Relaxed structures from a DFT study of interstitial H near the interface of amorphous HfO2 on amorphous SiO2

They can include metastable forms and reference structures, such as a clean host or a free molecule. Learned potentials proposed many of the starting structures, and made any amorphous part.

A periodic cell (HHf40O150Si35, charge +1), relaxed in r2SCAN:
226
Lattice="11 0 0 0 11 0 0 0 24.3671" pbc="T T T"
O 7.022 3.688 0.099
Si 7.997 2.38 0.202
Hf 8.047 7.351 0.15
Hf 3.289 10.749 0.229
O 0.785 8.706 0.514
O 1.21 3.265 0.57
O 7.027 1.251 0.928
Hf 4.35 7.607 0.899
O 9.312 2.807 1.097
Hf 10.615 4.619 1.153
O 1.607 0.266 1.286
O 6.264 8.013 1.255
Hf 10.803 10.341 1.319
O 9.056 8.716 1.398
O 8.733 5.815 1.474
Hf 7.273 10.074 1.479
O 3.981 0.874 1.867
O 3.395 9.256 1.893
O 9.04 0.147 1.99
Hf 2.239 2.11 2.068
O 0.652 5.892 2.294
O 4.189 3.37 2.495
O 3.478 6.697 2.477
Hf 5.672 1.948 2.644
O 5.852 10.777 2.908
O 0.201 1.49 2.973
O 7.392 3.002 2.983
O 0.232 9.118 2.972
Hf 9.254 1.885 3.119
O 9.836 4.125 3.244
Hf 7.916 4.97 3.189
Hf 1.681 7.643 3.211
O 7.583 9.144 3.309
O 1.584 3.513 3.406
Hf 9.37 8.277 3.417
Hf 3.738 10.459 3.498
O 5.999 5.488 3.63
Hf 4.024 5.067 3.665
O 2.583 1.029 3.948
Hf 0.398 5.013 4.328
O 8.379 6.652 4.304
O 8.212 0.595 4.4
O 10.971 7.123 4.435
O 2.765 8.767 4.489
O 5.388 1.663 4.581
O 2.225 5.976 4.59
Hf 6.703 10.105 4.835
Hf 1.103 2.003 4.952
O 9.977 2.323 5.215
O 4.713 10.173 5.206
O 3.861 3.856 5.309
O 9.327 9.09 5.316
O 6.183 8.177 5.441
O 7.651 4.42 5.459
O 0.29 0.173 5.631
O 4.53 6.256 5.588
Hf 6.583 6.225 5.694
O 1.26 3.87 5.835
O 10.188 5.307 6.035
Hf 9.225 0.36 6.123
Hf 4.164 8.352 6.125
Hf 4.428 2.137 6.245
Hf 9.913 7.336 6.233
O 2.393 1.605 6.619
Hf 9.074 3.639 6.593
Hf 2.757 5.144 6.571
O 7.347 10.646 6.697
O 8.101 6.894 7.051
Hf 0.946 10.12 7.136
O 0.527 8.085 7.176
O 8.477 1.822 7.333
O 3.082 7.031 7.35
O 2.86 9.707 7.282
O 4.877 0.535 7.483
O 5.888 2.859 7.461
O 9.955 10.26 7.761
O 5.105 8.7 7.925
O 3.453 3.689 7.955
O 5.936 5.75 8.033
O 0.002 3.007 8.077
O 1.255 5.458 8.057
Hf 6.741 0.957 8.192
O 8.794 4.416 8.437
Hf 1.86 2.273 8.47
O 1.06 0.383 8.761
Hf 1.724 7.353 8.806
Hf 7.893 6.207 8.926
Hf 3.974 10.35 8.933
Hf 5.252 3.99 9.095
Hf 10.779 4.617 9.26
O 9.865 6.557 9.295
Hf 5.01 7.404 9.421
O 3.425 1.347 9.501
O 8.272 0.272 9.604
O 5.89 10.603 9.643
O 7.103 7.904 9.677
O 3.241 8.46 9.656
O 0.52 8.869 9.715
Hf 10.267 10.574 9.713
O 6.588 2.455 9.835
O 3.743 5.842 9.821
O 1.391 3.504 10.323
O 6.537 5.25 10.334
O 1.092 6.186 10.526
Hf 8.319 2.052 10.84
Hf 7.227 9.608 10.839
O 4.123 3.587 10.889
O 9.727 3.635 10.866
O 9.251 9.231 10.903
O 10.284 1.13 11.017
Hf 10.517 7.593 11.031
H 6.767 5.028 11.246
Hf 2.688 5.053 11.314
O 5.248 8.432 11.261
O 3.756 10.578 11.283
Hf 3.972 1.642 11.456
Hf 0.228 2.716 11.913
O 7.438 0.316 12.016
O 9.024 6.604 11.978
Si 4.254 9.341 12.191
O 2.211 1.834 12.34
O 7.717 2.667 12.614
O 0.53 7.783 12.676
O 5.301 1.621 12.891
O 3.494 5.924 12.884
O 0.921 4.318 13.024
O 7.391 8.37 12.951
Si 6.872 1.377 13.142
O 3.077 8.674 13.079
O 5.336 9.873 13.322
Si 8.455 7.163 13.363
O 0.161 1.784 13.706
Si 1.686 1.337 13.864
O 1.899 10.773 13.947
Si 6.223 8.746 14.078
O 9.564 4.219 14.248
O 7.7 6.021 14.226
O 5.371 7.393 14.23
Si 0.15 7.585 14.222
Si 4.323 6.133 14.255
O 9.553 7.878 14.327
Si 2.392 9.323 14.411
Si 0.157 4.572 14.473
O 5.051 4.699 14.504
O 7.279 0.923 14.619
O 0.422 6.118 14.794
O 2.651 2.103 14.879
O 1.108 8.585 15.038
Si 8.345 4.834 15.142
O 7.025 9.392 15.324
O 3.476 6.425 15.623
O 3.492 9.421 15.587
O 7.152 3.872 15.697
O 0.581 3.787 15.807
Si 7.577 10.875 15.796
Si 5.535 3.985 15.885
O 4.868 2.526 16.139
Si 3.34 2.043 16.347
O 9.127 10.962 16.268
O 9.099 5.445 16.428
O 0.285 1.395 16.907
O 3.13 0.579 16.955
O 6.721 0.297 17.087
Si 0.843 2.928 17.139
O 4.975 4.886 17.124
Si 4.171 6.306 17.099
Si 3.357 10.004 17.095
O 2.453 2.975 17.331
O 5.328 7.409 17.347
Si 9.955 0.652 17.493
O 4.7 9.838 17.906
Si 8.889 5.719 17.997
O 2.289 9.155 17.957
O 7.565 6.546 18.212
O 3.066 6.588 18.244
O 9.118 1.811 18.285
Si 6.133 10.392 18.271
O 0.131 3.474 18.489
O 10.146 6.563 18.526
O 7.016 9.061 18.549
Si 6.407 7.555 18.552
O 10.293 10.536 18.615
O 8.678 4.341 18.802
Si 2.543 7.937 19.014
Si 9.664 3.113 19.099
O 5.976 0.29 19.576
O 1.171 7.606 19.725
Si 10.638 7.224 19.904
O 5.817 7.15 20.005
Si 9.86 10.187 20.143
O 3.567 8.4 20.198
O 9.833 8.581 20.288
O 8.403 10.77 20.514
O 9.681 2.888 20.713
Si 7.014 0.543 20.763
O 7.207 2.131 20.847
O 10.468 6.14 21.103
Si 4.67 7.581 21.064
O 10.919 10.891 21.154
Si 8.369 2.886 21.67
O 3.92 6.293 21.694
O 6.316 0.019 22.113
O 7.827 4.356 22.052
O 5.39 8.522 22.201
Si 0.43 0.333 22.614
O 0.992 1.871 22.592
O 1.039 7.494 22.588
O 5.2 4.238 22.668
Si 10.672 6.561 22.658
O 2.595 4.115 22.78
Si 3.872 5.156 22.866
O 1.733 10.284 22.942
Si 6.115 9.722 23.021
O 8.562 2.065 23.07
Si 6.679 4.64 23.174
O 9.43 7.427 23.157
Si 1.973 2.803 23.508
Si 1.597 8.668 23.511
O 6.747 6.173 23.597
O 10.802 5.322 23.703
O 10.435 0.023 23.821
O 3.186 8.613 23.844
O 7.493 9.321 23.783
O 3.093 1.787 24.109
O 3.924 5.936 24.276
O 5.245 10.207 24.326

A periodic cell (HHf40O150Si35, net moment 1 μB), relaxed in r2SCAN:
226
Lattice="11 0 0 0 11 0 0 0 24.3671" pbc="T T T"
O 7.041 3.692 0.102
Si 7.996 2.371 0.211
Hf 8.058 7.357 0.163
Hf 3.339 10.773 0.211
O 1.241 3.264 0.565
O 0.823 8.738 0.589
O 7.017 1.255 0.93
Hf 4.354 7.613 0.891
O 9.322 2.799 1.086
Hf 10.622 4.609 1.158
O 6.269 8.021 1.238
O 1.666 0.277 1.262
O 9.044 8.708 1.419
Hf 10.841 10.423 1.408
O 8.742 5.806 1.462
Hf 7.271 10.084 1.488
O 3.997 0.901 1.863
O 3.464 9.286 1.869
O 9.014 0.149 1.981
Hf 2.24 2.104 2.082
O 0.663 5.879 2.288
O 4.169 3.381 2.505
O 3.461 6.71 2.452
Hf 5.665 1.959 2.689
O 0.175 1.37 2.89
O 5.843 10.796 2.921
O 7.392 3.009 2.97
O 0.216 9.143 3.014
Hf 9.259 1.883 3.116
O 9.835 4.128 3.226
Hf 7.923 4.968 3.187
Hf 1.652 7.641 3.206
O 7.566 9.167 3.326
O 1.513 3.458 3.408
Hf 9.347 8.294 3.432
Hf 3.74 10.462 3.495
O 5.999 5.496 3.612
Hf 4.028 5.091 3.653
O 2.564 1.02 3.937
Hf 0.404 4.994 4.335
O 8.359 6.665 4.286
O 8.208 0.605 4.374
O 10.948 7.114 4.425
O 2.781 8.76 4.455
O 5.377 1.682 4.617
O 2.213 5.988 4.567
Hf 6.681 10.134 4.866
Hf 1.148 1.984 5.027
O 10.035 2.345 5.157
O 4.688 10.196 5.225
O 3.891 3.882 5.292
O 9.31 9.089 5.342
O 7.677 4.428 5.435
O 6.169 8.187 5.435
O 4.499 6.298 5.538
O 0.304 0.171 5.703
Hf 6.571 6.229 5.668
O 1.304 3.896 5.818
O 10.202 5.311 6.043
Hf 9.219 0.32 6.1
Hf 4.159 8.378 6.126
Hf 9.909 7.33 6.243
Hf 4.442 2.178 6.322
Hf 9.125 3.614 6.551
Hf 2.8 5.172 6.554
O 2.413 1.633 6.654
O 7.339 10.651 6.696
O 8.093 6.807 7.016
O 8.431 1.843 7.139
O 0.513 8.126 7.144
Hf 0.883 10.162 7.285
O 2.81 9.692 7.374
O 4.908 0.572 7.519
O 5.878 2.926 7.535
O 3.25 7.018 7.475
O 9.869 10.367 7.833
O 3.414 3.72 7.915
O 1.248 5.617 7.93
O 5.137 8.761 7.884
O 0.034 3.067 7.977
O 5.863 5.794 7.998
Hf 6.809 1.056 8.247
O 8.824 4.2 8.525
Hf 1.863 2.286 8.596
O 0.949 0.486 8.809
Hf 1.746 7.479 8.774
Hf 7.814 6.048 8.877
Hf 4.085 10.369 8.944
Hf 5.118 4.011 9.185
Hf 10.938 4.692 9.15
O 9.801 6.531 9.224
Hf 4.939 7.367 9.298
O 3.41 1.306 9.515
O 8.437 0.957 9.64
O 0.506 8.976 9.618
O 6.111 10.465 9.599
O 3.255 8.501 9.681
O 7.004 7.601 9.771
Hf 10.15 10.886 9.789
O 3.816 5.781 9.903
O 6 2.221 10.047
O 1.452 3.683 10.11
O 6.86 4.674 10.136
Hf 7.969 2.939 10.225
O 1.111 6.314 10.448
O 9.14 9.277 10.676
Hf 10.471 7.703 10.845
Hf 7.104 9.36 10.925
O 4.042 3.623 10.955
O 9.751 4.13 11.01
O 10.655 1.358 11.067
Hf 2.591 4.973 11.342
O 5.197 8.311 11.26
O 3.944 10.576 11.26
Hf 4.269 1.661 11.42
H 9.45 4.965 11.471
O 9.101 6.521 11.95
Si 4.232 9.274 12.164
O 7.457 10.823 12.171
O 8.248 2.303 12.341
O 2.561 1.889 12.399
Hf 10.343 2.593 12.49
O 0.384 7.947 12.553
O 5.684 1.681 12.823
O 7.317 8.137 12.937
Si 7.195 1.172 12.98
O 0.8 4.117 13.013
O 3.394 5.802 12.993
O 3.011 8.617 13.002
Si 8.461 7.025 13.333
O 5.272 9.723 13.368
Si 1.906 1.388 13.777
O 0.306 1.591 13.853
O 2.184 10.825 13.965
Si 0.106 7.637 14.096
Si 6.2 8.619 14.086
O 7.776 5.829 14.182
O 9.624 4.029 14.31
Si 4.292 6.008 14.31
O 5.362 7.262 14.317
O 9.501 7.809 14.307
Si 2.416 9.31 14.36
O 7.612 0.91 14.53
Si 0.242 4.559 14.484
O 5.067 4.594 14.568
O 0.428 6.138 14.599
O 2.676 2.203 14.937
O 1.054 8.641 14.92
Si 8.38 4.712 15.187
O 7.088 9.346 15.236
O 3.477 9.245 15.583
O 3.464 6.287 15.699
Si 7.68 10.818 15.709
O 7.188 3.772 15.755
O 0.67 3.906 15.884
Si 5.56 3.892 15.945
O 4.894 2.445 16.252
O 9.189 10.854 16.323
Si 3.343 1.99 16.381
O 9.164 5.373 16.425
O 6.742 0.264 16.94
O 3.078 0.484 16.867
O 0.268 1.439 16.88
Si 3.364 9.92 17.048
Si 0.875 2.936 17.165
O 5.052 4.828 17.185
Si 4.201 6.222 17.15
O 2.475 2.894 17.419
O 5.322 7.372 17.372
Si 9.991 0.641 17.5
O 4.728 9.844 17.842
Si 8.927 5.699 17.993
O 2.333 9.073 17.96
O 7.609 6.554 18.138
Si 6.171 10.395 18.16
O 9.118 1.793 18.277
O 3.109 6.5 18.311
O 0.133 3.467 18.508
O 10.182 6.536 18.535
Si 6.446 7.551 18.527
O 7.044 9.06 18.471
O 10.398 10.578 18.651
O 8.682 4.331 18.806
Si 2.593 7.878 19.035
Si 9.662 3.092 19.102
O 6.052 0.322 19.451
O 1.219 7.568 19.754
Si 10.677 7.21 19.912
O 5.907 7.162 20.006
O 3.633 8.375 20.189
Si 9.906 10.189 20.15
O 9.879 8.579 20.26
O 8.432 10.755 20.469
Si 7.035 0.521 20.694
O 9.677 2.863 20.714
O 7.211 2.108 20.837
O 10.491 6.144 21.121
Si 4.734 7.557 21.06
O 10.916 10.88 21.21
Si 8.364 2.861 21.673
O 3.972 6.26 21.658
O 7.83 4.336 22.044
O 6.309 10.952 22.008
O 5.423 8.477 22.225
O 0.991 1.877 22.603
O 1.036 7.519 22.637
Si 0.435 0.338 22.663
O 5.217 4.221 22.677
Si 10.681 6.571 22.679
O 2.607 4.117 22.76
Si 3.892 5.146 22.854
Si 6.15 9.711 22.999
O 1.739 10.292 22.97
O 8.546 2.041 23.072
Si 6.695 4.636 23.178
O 9.43 7.433 23.155
Si 1.997 2.804 23.501
O 6.768 6.169 23.589
Si 1.601 8.688 23.567
O 10.809 5.323 23.709
O 3.202 8.623 23.841
O 7.524 9.333 23.772
O 10.455 0.041 23.881
O 3.136 1.787 24.051
O 3.932 5.943 24.251
O 5.286 10.238 24.286

A periodic cell (HHf40O150Si35, net moment 1 μB), relaxed in r2SCAN:
226
Lattice="11 0 0 0 11 0 0 0 24.3671" pbc="T T T"
O 7.054 3.641 0.102
Hf 8.047 7.346 0.142
Si 8.053 2.343 0.189
Hf 3.274 10.711 0.278
O 0.808 8.602 0.491
O 1.202 3.271 0.578
O 7.097 1.196 0.906
Hf 4.348 7.563 0.95
O 9.363 2.796 1.074
Hf 10.625 4.653 1.15
O 1.55 0.232 1.341
O 8.737 5.729 1.331
O 6.266 8.018 1.275
Hf 10.809 10.206 1.257
O 9.067 8.659 1.448
Hf 7.351 10.074 1.531
O 3.96 0.833 1.887
O 3.417 9.236 1.909
O 9.159 0.156 1.997
Hf 2.256 2.13 2.09
O 0.591 5.955 2.347
O 4.223 3.288 2.418
O 3.428 6.671 2.505
Hf 5.705 1.891 2.612
O 7.438 2.917 2.924
O 5.865 10.765 2.882
O 0.322 1.727 3.048
Hf 7.851 4.899 3.016
O 0.247 9.083 2.995
Hf 9.338 1.907 3.13
O 9.832 4.165 3.22
Hf 1.689 7.627 3.291
O 1.848 3.724 3.369
O 7.682 9.257 3.386
O 5.905 5.402 3.46
Hf 9.403 8.272 3.534
Hf 3.714 10.46 3.531
Hf 3.856 4.92 3.607
O 2.632 1.087 3.987
O 8.255 6.636 4.033
O 8.306 0.618 4.4
Hf 0.366 5.049 4.373
O 2.766 8.808 4.518
O 5.492 1.655 4.571
O 10.936 7.114 4.583
O 2.206 6.03 4.656
Hf 6.701 10.231 4.866
Hf 1.154 2.047 5.033
O 10.019 2.419 5.213
O 4.702 10.257 5.228
O 3.922 3.89 5.348
O 7.599 4.432 5.297
O 6.174 8.274 5.338
Hf 6.575 6.312 5.353
O 9.341 8.97 5.465
O 4.566 6.315 5.616
O 0.327 0.226 5.651
O 1.29 3.93 5.818
O 10.141 5.314 6.1
Hf 9.257 0.388 6.169
Hf 4.491 2.121 6.236
Hf 4.2 8.411 6.177
Hf 8.964 3.679 6.506
Hf 9.939 7.317 6.497
O 2.465 1.68 6.644
Hf 2.811 5.215 6.614
O 7.377 10.684 6.709
O 7.918 6.72 6.959
Hf 1.001 10.122 7.146
O 8.454 1.876 7.213
O 0.632 8.103 7.231
O 2.94 9.813 7.235
O 4.946 0.602 7.515
O 5.898 2.902 7.494
O 3.229 7.054 7.522
O 9.974 10.304 7.776
O 5.17 8.739 7.913
O 0.04 3.012 8.047
O 3.407 3.763 8.009
O 1.267 5.55 7.994
Hf 6.831 1.044 8.297
O 5.696 5.688 8.441
O 8.725 4.269 8.486
Hf 1.863 2.267 8.551
O 1.105 0.369 8.711
Hf 7.739 6.091 8.865
Hf 4.062 10.459 8.942
O 9.75 6.629 8.971
Hf 1.762 7.368 8.966
Hf 5.123 3.847 9.157
Hf 10.812 4.652 9.161
Hf 4.848 7.437 9.381
O 3.447 1.418 9.531
O 3.182 8.709 9.61
O 6.077 10.474 9.591
O 8.505 0.864 9.671
O 6.922 7.604 9.828
O 0.463 8.86 9.755
Hf 10.252 10.678 9.756
O 5.965 2.18 10.112
O 3.348 6.193 10.059
O 1.417 3.563 10.283
Hf 8.143 2.751 10.392
O 6.983 4.634 10.414
O 0.825 6.137 10.486
O 9.076 9.241 10.688
O 9.88 3.754 10.832
Hf 10.332 7.579 10.881
O 4.045 3.811 10.983
Hf 7.07 9.404 10.958
O 10.906 0.978 11.056
H 6.853 4.938 11.322
O 5.098 8.417 11.297
O 3.92 10.718 11.327
Hf 4.235 1.781 11.457
Hf 2.521 5.098 11.503
O 8.834 6.565 11.816
Hf 0.265 2.676 11.883
Si 4.163 9.395 12.22
O 7.264 10.86 12.217
O 7.971 2.363 12.323
O 2.386 2.022 12.369
O 0.332 7.723 12.546
O 5.498 1.695 12.948
O 7.203 8.199 12.946
Si 7.05 1.232 13.033
O 0.967 4.41 13.018
O 2.872 8.755 12.963
O 3.434 5.919 13.083
Si 8.311 7.017 13.258
O 5.153 9.768 13.48
Si 1.839 1.495 13.842
O 0.305 1.948 13.767
O 1.99 10.922 13.972
O 7.623 5.807 14.075
Si 0.013 7.582 14.109
Si 6.146 8.691 14.143
O 9.398 7.732 14.226
Si 2.239 9.393 14.33
O 9.628 4.213 14.352
Si 4.303 6.063 14.427
O 5.347 7.328 14.439
Si 0.225 4.605 14.49
O 7.5 0.963 14.57
O 5.05 4.628 14.641
O 0.422 6.182 14.777
O 0.858 8.74 14.838
O 2.781 2.199 14.928
Si 8.339 4.81 15.148
O 7.076 9.402 15.262
O 3.282 9.276 15.558
Si 7.695 10.867 15.718
O 7.213 3.802 15.753
O 3.507 6.313 15.836
O 0.698 3.894 15.864
Si 5.599 3.893 15.984
O 9.245 10.884 16.225
O 4.965 2.425 16.266
Si 3.414 1.994 16.396
O 8.933 5.654 16.391
O 0.345 1.417 16.839
O 3.144 0.502 16.92
O 6.869 0.278 17.04
Si 3.371 9.923 17.03
Si 0.925 2.93 17.136
O 5.074 4.767 17.265
Si 4.293 6.199 17.258
Si 10.049 0.621 17.43
O 2.526 2.913 17.396
O 5.508 7.255 17.444
O 4.83 9.755 17.626
Si 8.957 5.729 17.995
O 2.407 9.117 18.043
O 9.186 1.75 18.242
Si 6.196 10.353 18.159
O 3.237 6.551 18.433
O 0.205 3.414 18.509
O 10.31 6.462 18.472
O 8.749 4.272 18.642
O 7.762 6.577 18.577
O 7.068 9.047 18.558
O 10.424 10.526 18.568
Si 6.516 7.529 18.679
Si 9.711 3.061 19.046
Si 2.641 7.915 19.111
O 5.98 0.237 19.477
O 1.244 7.566 19.762
Si 10.703 7.181 19.861
O 5.858 7.179 20.114
Si 9.923 10.159 20.069
O 9.883 8.548 20.182
O 3.613 8.429 20.32
O 8.456 10.752 20.4
Si 7.037 0.473 20.663
O 9.664 2.875 20.667
O 7.21 2.062 20.807
O 10.464 6.132 21.082
O 10.956 10.84 21.128
Si 4.702 7.568 21.166
Si 8.358 2.838 21.631
O 3.937 6.263 21.748
O 7.8 4.3 22.026
O 6.369 10.913 22.01
O 5.423 8.457 22.332
O 1.048 7.49 22.538
Si 0.444 0.279 22.598
O 0.988 1.826 22.609
Si 10.676 6.562 22.634
O 5.203 4.192 22.707
O 2.602 4.072 22.794
Si 3.877 5.112 22.908
O 8.584 2.035 23.041
Si 6.133 9.729 23.048
O 1.755 10.244 22.956
O 9.431 7.428 23.142
Si 6.691 4.597 23.182
Si 1.956 2.773 23.532
Si 1.633 8.617 23.495
O 6.764 6.131 23.604
O 10.845 5.339 23.688
O 7.506 9.348 23.837
O 10.428 10.93 23.776
O 3.209 8.559 23.869
O 3.059 1.76 24.162
O 3.93 5.88 24.325
O 5.22 10.294 24.271

A periodic cell (HHf40O150Si35, charge -1), relaxed in r2SCAN:
226
Lattice="11 0 0 0 11 0 0 0 24.3671" pbc="T T T"
O 5.28 10.116 0.011
O 7.035 3.701 0.116
Si 7.983 2.363 0.218
Hf 8.091 7.359 0.183
Hf 3.339 10.794 0.185
O 1.315 3.209 0.57
O 0.778 8.752 0.555
O 6.997 1.233 0.893
Hf 4.383 7.661 0.903
O 9.319 2.798 1.076
O 1.673 0.267 1.199
Hf 10.661 4.576 1.152
O 6.313 8.008 1.303
O 8.799 5.744 1.367
O 9.052 8.706 1.448
Hf 10.826 10.439 1.409
Hf 7.276 10.082 1.518
O 3.957 0.902 1.869
O 3.429 9.257 1.905
O 8.995 0.165 2.004
Hf 2.175 2.057 2.159
O 0.671 5.861 2.294
O 3.497 6.723 2.447
O 4.141 3.366 2.519
Hf 5.636 1.951 2.727
O 0.168 1.325 2.767
O 7.402 2.946 2.932
O 5.845 10.82 2.913
O 0.248 9.135 3.004
Hf 7.93 4.901 3.051
Hf 9.3 1.881 3.151
O 9.845 4.113 3.212
Hf 1.695 7.616 3.206
O 7.653 9.266 3.389
O 1.46 3.412 3.465
O 6.021 5.496 3.454
Hf 9.404 8.312 3.476
Hf 3.704 10.45 3.514
Hf 4.051 5.082 3.647
O 2.527 1.004 3.99
O 8.356 6.644 4.121
Hf 0.408 5.002 4.368
O 8.277 0.643 4.466
O 2.265 5.983 4.533
O 10.971 7.1 4.479
O 2.711 8.784 4.493
O 5.416 1.698 4.672
Hf 6.688 10.231 4.878
Hf 1.218 2.06 5.173
O 10.076 2.379 5.182
O 3.88 3.845 5.243
O 4.706 10.17 5.173
O 7.644 4.41 5.313
O 6.238 8.245 5.337
Hf 6.699 6.313 5.431
O 9.435 9.025 5.403
O 0.329 0.222 5.634
O 4.655 6.231 5.552
O 1.338 3.984 5.857
O 10.153 5.266 6.031
Hf 4.247 8.332 6.117
Hf 9.27 0.308 6.202
Hf 9.937 7.267 6.349
Hf 4.547 2.313 6.448
Hf 8.987 3.579 6.544
Hf 2.884 5.15 6.615
O 7.39 10.627 6.734
O 2.464 1.752 6.776
Hf 1.043 9.89 6.894
O 8.019 6.791 6.983
O 2.985 9.743 7.071
O 0.608 7.942 7.218
O 8.576 1.752 7.393
O 3.182 7.044 7.369
O 4.998 0.62 7.474
O 6.181 2.903 7.583
O 10.076 10.133 7.724
O 5.191 8.692 7.836
O 0.013 2.967 7.902
O 3.795 3.855 7.894
O 1.372 5.483 8.011
O 8.857 4.424 8.318
Hf 6.832 0.934 8.387
O 5.827 5.824 8.464
O 1.296 10.924 8.585
Hf 1.55 1.936 8.727
Hf 3.918 10.463 8.813
Hf 7.811 6.111 8.934
Hf 1.865 7.3 8.949
Hf 10.857 4.647 9.041
O 9.812 6.595 9.159
Hf 5.385 3.91 9.258
O 3.34 1.37 9.444
Hf 5.024 7.549 9.441
O 3.249 8.672 9.554
O 5.86 10.446 9.576
O 8.329 10.978 9.572
Hf 10.334 10.434 9.667
O 7.133 7.782 9.838
O 0.518 8.694 9.832
O 5.913 2.084 10.025
O 3.509 6.193 10.016
O 1.415 3.532 10.171
O 0.058 1.213 10.301
O 7.142 4.677 10.404
O 0.979 6.104 10.466
O 10.002 4.155 10.849
Hf 7.296 9.71 10.836
O 4.092 3.765 10.902
Hf 10.411 7.455 10.968
O 9.324 9.175 11.051
Hf 4.224 1.718 11.312
O 5.212 8.453 11.32
O 3.801 10.676 11.275
Hf 2.579 5.056 11.362
Hf 0.176 2.621 11.722
Hf 8.342 4.173 11.94
H 9.298 2.457 12.143
O 8.851 6.345 12.126
O 7.248 0.196 12.155
O 2.325 1.962 12.211
Si 4.219 9.409 12.169
O 0.444 7.482 12.63
O 7.221 2.899 12.886
O 5.135 1.518 13.034
O 0.838 4.271 12.979
O 3.367 5.869 13.003
O 7.309 8.306 13.048
O 2.979 8.689 12.959
Si 6.738 1.364 13.155
O 5.188 9.841 13.437
O 0.221 1.676 13.513
Si 8.343 7.126 13.464
Si 1.795 1.4 13.664
O 2.039 10.847 13.918
Si 6.109 8.727 14.124
O 9.416 4.286 14.154
Si 0.122 7.478 14.184
Si 4.236 6.097 14.326
O 5.276 7.36 14.318
O 9.523 7.784 14.341
Si 2.354 9.338 14.312
Si 0.1 4.514 14.404
O 7.582 5.985 14.351
O 7.264 0.952 14.643
O 5.02 4.692 14.599
O 2.6 2.211 14.801
O 0.386 6.036 14.851
O 1.025 8.61 14.874
Si 8.266 4.814 15.254
O 6.923 9.392 15.368
O 3.389 9.308 15.561
O 0.353 3.645 15.73
O 3.387 6.359 15.707
Si 7.503 10.878 15.793
O 7.102 3.865 15.86
Si 5.467 3.961 15.971
O 4.788 2.508 16.198
Si 3.241 2.036 16.267
O 9.053 10.897 16.301
O 9.134 5.379 16.475
O 3.01 0.547 16.816
O 0.2 1.321 16.943
Si 3.284 9.984 17.021
O 6.689 0.329 17.114
Si 0.724 2.865 17.089
O 4.91 4.856 17.223
Si 4.094 6.27 17.167
O 2.331 2.95 17.262
O 5.238 7.394 17.398
Si 9.858 0.606 17.519
O 4.64 9.889 17.826
Si 8.868 5.722 18.033
O 2.259 9.152 17.959
O 7.546 6.582 18.129
O 9.023 1.799 18.278
O 2.991 6.568 18.312
Si 6.062 10.411 18.262
O 0.03 3.462 18.434
Si 6.366 7.551 18.549
O 10.112 6.569 18.582
O 6.932 9.07 18.551
O 10.198 10.522 18.672
O 8.609 4.355 18.844
Si 2.516 7.958 19.039
Si 9.582 3.096 19.088
O 5.892 0.271 19.596
O 1.133 7.692 19.762
O 5.831 7.119 20.016
Si 10.617 7.243 19.955
O 3.587 8.405 20.188
Si 9.781 10.182 20.204
O 9.771 8.572 20.348
O 8.31 10.741 20.55
O 9.622 2.856 20.697
Si 6.927 0.531 20.789
O 7.144 2.118 20.86
O 10.508 6.137 21.133
Si 4.676 7.57 21.067
O 10.824 10.907 21.21
Si 8.322 2.867 21.677
O 3.91 6.285 21.675
O 6.237 0.011 22.144
O 7.812 4.349 22.052
O 5.405 8.501 22.202
O 0.968 1.88 22.6
O 1.071 7.494 22.638
Si 0.397 0.344 22.658
O 5.212 4.265 22.689
Si 10.725 6.54 22.697
O 2.615 4.116 22.777
Si 3.875 5.173 22.878
O 1.693 10.284 22.923
Si 6.134 9.691 23.045
O 8.524 2.048 23.067
Si 6.691 4.66 23.199
O 9.476 7.394 23.189
Si 2.034 2.764 23.481
O 6.77 6.194 23.608
Si 1.586 8.699 23.557
O 10.881 5.277 23.697
O 3.187 8.658 23.845
O 7.53 9.309 23.765
O 10.425 0.061 23.886
O 3.204 1.709 23.868
O 3.93 5.987 24.261
